{"compound": "gas-phase reaction NbCl4(OiPr) → NbCl4 + OiPr", "method": "ωB97M-V//PBE0-D3(BJ)", "remark": "not checked against measurements; unsure, as CCSD(T) disagrees", "bond dissociation enthalpy at 298 K [kJ/mol]": 316.3, "Gibbs energy of reaction at 298 K and 1 bar [kJ/mol]": 260, "Gibbs energy of reaction at 500 K and 1 bar [kJ/mol]": 220, "Gibbs energy of reaction at 700 K and 1 bar [kJ/mol]": 181}